r2SCAN+rVV10 predicts that Pt(111) deposited on MgAg(100) has an interface separation energy of 3.60 J/m², a d_min (film–substrate) of 2.55 angstrom and a contact potential of 2.37 eV.
r2SCAN+rVV10 gives I4/mmm TaNi2(001) on I4/mcm Fe2B(001) an interface separation energy of 4.95 J/m², a d_min (film–substrate) of 1.93 angstrom and a contact potential of -0.238 eV.
r2SCAN+rVV10 gives Al(100) deposited on NaMgAs(001) (remark: this method failed a lab check: work of separation) an interface separation energy of 0.518 J/m².
r2SCAN+rVV10 predicts that Fm-3m RbCl(110) on P2/c InTaO4(110) has an interface separation energy of 0.575 J/m², a d_min (film–substrate) of 2.50 angstrom and a dipole-induced potential shift at the interface of -1.15 eV.
r2SCAN+rVV10 gives CuBS2(101) deposited on BaTe(100) an interface separation energy of 0.933 J/m², a d_min (film–substrate) of 2.52 angstrom and a dipole-induced potential shift at the interface of 1.25 eV.
r2SCAN+rVV10 gives ε-GaSe(0001) deposited on Cs2TeCl6(111) an interface separation energy of 0.237 J/m², a d_min (film–substrate) of 3.81 angstrom and a dipole-induced potential shift at the interface of 0.149 eV.
r2SCAN+rVV10 predicts that SiS2(010) deposited on NaMgAs(101), lattice match 3 has an interface separation energy of 0.233 J/m², a d_min (film–substrate) of 2.81 angstrom and a dipole-induced potential shift at the interface of -0.0329 eV.
r2SCAN+rVV10 predicts that Pnma YScO3(100) on F-43m SiGe(110) has an interface separation energy of 1.86 J/m², a d_min (film–substrate) of 1.73 angstrom and a dipole-induced potential shift at the interface of -1.74 eV.
r2SCAN+rVV10 gives P42/mnm MgF2(100) on R-3m BaGeF6(01-12), fit 2 an interface separation energy of 0.630 J/m², a d_min (film–substrate) of 1.98 angstrom and a dipole-induced potential shift at the interface of 0.784 eV.
r2SCAN+rVV10 predicts that R-3m BaGeF6(01-12) on Pna21 BeSiN2(010), fit 2 has an interface separation energy of 0.787 J/m², a d_min (film–substrate) of 1.76 angstrom and a dipole-induced potential shift at the interface of -1.38 eV.
r2SCAN+rVV10 gives CuInSe2(101) deposited on hexagonal Si3N4(11-20) an interface separation energy of 1.72 J/m², a d_min (film–substrate) of 2.18 angstrom and a dipole-induced potential shift at the interface of -2.45 eV.
r2SCAN+rVV10 predicts that ZnSiAs2(110) deposited on Gd2O3(110) has an interface separation energy of 1.58 J/m², a d_min (film–substrate) of 1.67 angstrom and a dipole-induced potential shift at the interface of 2.91 eV.
r2SCAN+rVV10 predicts that Ba3As2O8(01-15) deposited on AgInS2(103) has an interface separation energy of 0.999 J/m², a d_min (film–substrate) of 2.16 angstrom and a dipole-induced potential shift at the interface of -1.67 eV.
r2SCAN+rVV10 predicts that TiRu(110) deposited on Bi2Sn2O7(110) (remark: this method failed a lab check: work of separation) has an interface separation energy of 2.95 J/m².
r2SCAN+rVV10 gives Pd2Si(10-10) deposited on Be(10-10), lattice match 4 an interface separation energy of 3.58 J/m², a d_min (film–substrate) of 2.19 angstrom and a contact potential of 0.0918 eV.
r2SCAN+rVV10 predicts that Cmcm Gd3NbO7(010) on Pna21 CdP2(100) has an interface separation energy of 0.683 J/m², a d_min (film–substrate) of 2.15 angstrom and a dipole-induced potential shift at the interface of 0.0227 eV.
r2SCAN+rVV10 gives P63/mmc Na3Sb(10-11) on Fm-3m RbI(100) an interface separation energy of 0.303 J/m², a d_min (film–substrate) of 3.13 angstrom and a dipole-induced potential shift at the interface of 0.344 eV.
r2SCAN+rVV10 predicts that Ti5Al2C3(0001) deposited on SrS(100) (remark: this method failed a lab check: work of separation) has an interface separation energy of 1.15 J/m².
r2SCAN+rVV10 predicts that TaSi2(0001) deposited on Zr5Al3C(0001) has an interface separation energy of 3.72 J/m², a d_min (film–substrate) of 2.43 angstrom and a contact potential of 0.111 eV.
r2SCAN+rVV10 gives Im-3m Ta(110) on Pnma SrGd2O4(100), fit 2 (remark: this method failed a lab check: work of separation) an interface separation energy of 1.19 J/m².
r2SCAN+rVV10 predicts that a two-layer Mg3Si4O10(OH)2 slab has a separation work of 0.248 J/m², a k_s of 21.9 GPa/nm and a vdW gap between facing atomic planes of 2.67 angstrom.
r2SCAN+rVV10 gives Li(100) deposited on NiAl(111), lattice match 4 an interface separation energy of 2.42 J/m², a d_min (film–substrate) of 2.40 angstrom and a contact potential of -1.35 eV.
r2SCAN+rVV10 predicts that NaCl(100) deposited on LiF(100) has an interface separation energy of 0.221 J/m², a d_min (film–substrate) of 2.67 angstrom and a dipole-induced potential shift at the interface of 0.751 eV.
r2SCAN+rVV10 predicts that La2Zr2O7(110) deposited on KMgF3(110) has an interface separation energy of 0.720 J/m², a d_min (film–substrate) of 2.04 angstrom and a dipole-induced potential shift at the interface of -0.609 eV.